a 3-atom Bi cluster on Pt(111), lowest flat-lying form by r²SCAN+rVV10 (remark: the program warned about an electronic state) => minimum Bi–Bi distance within the cluster 3.40 Å, minimum distance to surface Pt atoms 2.62 Å, cluster net charge from Bader analysis 1.95 e, total Hirshfeld spin moment of the cluster 0.0 μB, cluster–support adhesion energy, E_adh (gas-phase cluster fixed in the adsorbed geometry as reference, positive for binding) 10.92 eV
hydroxylated α-cristobalite SiO2(101) (single silanols, 4.9 OH/nm²), loss peak (mostly the bend of OH bonded to Si) in the infrared difference spectrum (after less before, reacting groups only, field normal to the surface, 20 cm-1 line width) of the step Ta-O-H* + HfCl4 → Ta-O-HfCl3* + HCl (earlier: TaCl5 binds at O-H and loses Cl as HCl, then H2O replaces the grafted group's Cl with OH, releasing HCl (four times)), cell area 1.6 nm² by r²SCAN+rVV10 (remark: not checked against measurements; the product may have lower forms) => IR intensity loss per cell (equivalent single line of the same peak height) 40 km/mol
Si–N bond hydrolysis of the Si₃N₄ cluster model Si(NHSiH3)2F–NHSiH3 in water, assisted by CH₃COOH, microsolvated by 3 extra waters, 1 mol/L etchant, associative route by PBE0-D3(BJ)/SMD//B3LYP-D4 (remark: this method missed its lab check) => ΔG(separated reactants → reactant complex) at 25 °C 18.9 kJ/mol, Gibbs energy of activation Δ‡G for TS1 measured from the isolated reactants (formation of the Si-O bond, 25 °C) 46.3 kJ/mol, Gibbs free energy of the first intermediate (adduct) relative to the separated reactants at 25 °C 36.7 kJ/mol, relative free energy of the second transition structure (H transfer) at 25 °C, with the sum of the isolated reactants set to zero 39.1 kJ/mol, second-intermediate free energy referenced to the free reactants (adduct, 25 °C) 27.7 kJ/mol, Int3 adduct free energy vs. free reactants (25 °C) 14.2 kJ/mol
wurtzite GaN (P63mc), Be on Ga's site next to interstitial Be, charge +1 by r2SCAN meta-GGA => ⟨q_Bader⟩ over 2 N atoms at 1.5 Å from the defect centre -1.92 e, Bader charge on a single N atom at 2.0 Å from the defect centre -1.81 e, Bader charge on a single N atom at 2.4 Å from the defect centre -1.85 e, Bader charge on a single N atom at 2.7 Å from the defect centre -1.81 e, ⟨q_Bader⟩ over 2 Ga atoms at 2.9 Å from the defect centre 1.60 e, ⟨q_Bader⟩ over 2 Ga atoms at 3.1 Å from the defect centre 1.60 e
amorphous In2O3, In atom (neighbours O at 2.10, 2.11 and 2.19 Å; H at 1.87 and 1.91 Å; nearest metal In at 3.16 Å; 1.87 Å from the defect) at an O vacancy holding two H (charge 0; as two H on metals; the missing O was bonded to 4 In; nearest metals In at 2.1 Å, In at 2.2 Å, In at 2.4 Å, In at 2.9 Å and In at 3.9 Å) by r²SCAN ΔSCF (remark: not checked against measurements; a learned potential made the glass) => core-electron binding energy shift ΔCEBE of In 3d from the In mean in the defect-free film 0.24 eV
substitutional carbon defect (C_Si) near the SiO2-on-SiC interface (4H polytype, (11-20) plane), 2.1 Å into the amorphous SiO2 from interface 2, at a site bonded to 4 O, Fermi level at the VBM of 4H-SiC, against graphite and Si by r2SCAN meta-GGA (remark: one site in one model; includes a wider rearrangement of the stack; its rebonding leaves an atom further out short of a bond; involves a charge that breaks a bond of the interface's own; not converged with the cell's size; its depth differs with its charge; not checked against measurements) => ΔEf, charge state -2 10.28 eV
amorphous In-Ga-Zn oxide (In:Ga:Zn = 1:1:2), O atom (bonded to 2 Ga and 1 Zn; 3.30 Å from the defect) at interstitial H (charge -1; as a hydroxyl; nearest metals Ga at 2.3 Å, Zn at 2.5 Å, Ga at 2.5 Å, Ga at 2.8 Å and Zn at 3.0 Å) by HSE06 on r²SCAN geometries (remark: such values missed their lab check; a learned potential made the glass; metals trap two of the electrons, and in HSE06 such forms are almost never as stable as charge +1; includes a lasting rearrangement of the glass) => ¹⁷O QCC (C_Q) 5.23 MHz
amorphous In-Ga oxide (In:Ga = 1:5), O atom (bonded to 3 Ga; 2.76 Å from the defect) at an O vacancy (charge 0; the missing O was bonded to 3 Ga; nearest metals Ga at 1.5 Å, Ga at 2.0 Å, Ga at 2.1 Å, In at 3.5 Å and Ga at 3.7 Å) by HSE06 on r²SCAN geometries (remark: such values missed their lab check; a learned potential made the glass) => ¹⁷O QCC (C_Q) 5.00 MHz
InAl3P4 (P-43m), Au on Al's site, an ordered alloy by r2SCAN meta-GGA => Q_Bader(Au), q = +2 -0.11 e, Q_Bader(Au), q = +1 -0.11 e, Q_Bader(Au), q = -1 -0.16 e, Q_Bader(Au), q = -2 -0.23 e
the gas-phase protolysis SiCl(CH3)2(NH2) + NH3 → SiCl(CH3)(NH2)2 + CH4 by ωB97M-V//ωB97X-D3(BJ) => Eckart-barrier tunneling enhancement factor at the highest saddle point at 100 °C 5.8, Eckart-barrier tunneling enhancement factor at the highest saddle point at 200 °C 2.6, Eckart-barrier tunneling enhancement factor at the highest saddle point at 300 °C 1.8, Eckart-barrier tunneling enhancement factor at the highest saddle point at 400 °C 1.5
corundum (alumina), pair made of magnesium replacing aluminum and zinc replacing aluminum, charge 0, spin 1, about C1 symmetry, nucleus: Zn with 6 O at 1.92 to 2.24 Å, part of the defect, 2.24 Å from the atom with the most spin by HSE06 hybrid DFT (remark: the sign means little, as η is near 1) => ⁶⁷Zn quadrupolar coupling constant CQ -16.6 MHz, EFG asymmetry parameter η 0.97
amorphous In-Ga-Zn-O (In:Ga:Zn = 2:3:1), O atom (neighbours Ga at 1.85 Å (which has 4 O), Zn at 2.02 Å (4 O), Ga at 2.15 Å (6 O), In at 2.17 Å (5 O); 3.77 Å from the defect) at an O vacancy (charge +2; the missing O was bonded to 1 In, 2 Ga and 1 Zn; nearest metals In at 2.0 Å, Ga at 2.0 Å, Zn at 2.2 Å, Ga at 2.4 Å and Ga at 3.4 Å) by r²SCAN with a full core hole (remark: such values missed their lab check; a learned potential made the glass; includes a lasting rearrangement of the glass) => O K-edge absorption onset shift relative to the same atom without the defect 0.81 eV, shift of the intensity-weighted mean energy of the O K-edge absorption vs. the same atom with the defect absent -0.22 eV
elementary step SiH3Cl* → SiH3* + Cl* on the Si termination of tetragonal WSi2(112) at 16.9 nm⁻² F precoverage, surface cell area 1.24 nm² by optB88-vdW//rev-vdW-DF2 (remark: the same calculation in rev-vdW-DF2 missed its lab check on clean surfaces' barriers; the layer has a lower arrangement that the search missed; the surface itself rearranges; the layer rearranges into a higher form than its reference, and a lower one may exist; may include a further rebuilding of the surface) => Ea,app (from the gas-phase reactant) 3.68 eV
β-silicon nitride, pair made of hafnium replacing silicon and oxygen replacing nitrogen, charge 0, spin 1/2, on the N site with 3 Si at a mean 1.73 Å, about Cs symmetry, nucleus: Si with 4 N at 1.68 to 1.76 Å, 2.95 Å from the atom with the most spin, mean of 2 alike by HSE06 hybrid DFT (remark: this charge is never the stable one; the isotropic part lacks core polarization) => isotropic hyperfine constant a(²⁹Si) -4.79 MHz, ²⁹Si dipolar hyperfine coupling T (A∥ = a_iso + 2T) -3.50 MHz
dissociation of adsorbed AlBrCl into AlBr* and Cl* on Al-terminated ZrAl3(110) (D0₂₃ structure) by harmonic transition-state theory on r²SCAN+rVV10//rev-vdW-DF2 (remark: the same calculation in rev-vdW-DF2 missed its lab check on barriers) => decadic logarithm of the forward rate coefficient in s⁻¹ at 200 °C 9.2, decadic logarithm of the forward rate coefficient in s⁻¹ at 300 °C 9.8, decadic logarithm of the forward rate coefficient in s⁻¹ at 400 °C 10.2, log₁₀(k_−1/s⁻¹), reverse step, per site with θ = 1 for each reacting adsorbate, T = 300 °C 10.2
first transition state for breaking the Zr-N bond of the cluster ZrF3-NHZr(OH)3 (modelling the oxidised surface of zirconium nitride) with HF in water, 3 further explicit waters, etchant at 1 mol/L, a path on which the metal first binds the new group; at this point: Zr-F forms by ωB97M-V/SMD//B3LYP-D4 => Wiberg index of the scissile Zr–N bond to the leaving group 0.44, WBI of the forming Zr–F bond 0.06